Calculated properties

Sc2InGa2N5 [C2/m] by SevenNet-l3i5 (machine-learned potential) -> volume 11.2 Å³/atom
Ga4P3As [Cm] by DFT (PBEsol) -> volume 20.7 Å³/atom
Zn4SSeTe2 [Cm] by PET-OMat-S (machine-learned potential) -> volume 25.7 Å³/atom
TaNbS2Se2 [Cm] by PBE+D3(BJ) -> volume 19.9 Å³/atom
NbVO4 [I4_1md] by MACE-MPA-0 (machine-learned potential) -> volume 11.6 Å³/atom
TeSeO6 [P21/c] by MACE-MPA-0+D3(BJ) (machine-learned potential) -> volume 11.2 Å³/atom
InAl3O6 [R3] by DFT (PBEsol) -> volume 9.5 Å³/atom
Lu2TaNbO8 [Immm] by MACE-MPA-0 (machine-learned potential) -> volume 13.0 Å³/atom
delafossite PdCoO2 [R-3m] by PET-OMat-S (machine-learned potential) -> volume 10.5 Å³/atom
TiW3 [Fm-3m] by DFT (PBEsol) -> volume 15.5 Å³/atom
NiCu4 [C2/m] by PET-OMat-S (machine-learned potential) -> volume 11.5 Å³/atom
MgZnO2 [R-3m] by r²SCAN+D3(BJ)-ATM -> volume 9.4 Å³/atom
SnGeSi6O16 [C2/m] by rev-vdW-DF2 -> volume 8.7 Å³/atom
RuCo [R-3m] by SevenNet-0 (machine-learned potential) (remark: not the ground state) -> volume 12.4 Å³/atom
NbSSe [Cm] by PBE+D3(BJ) -> volume 20.0 Å³/atom
ZnPTe3 [C2/m] by optB88-vdW -> volume 30.5 Å³/atom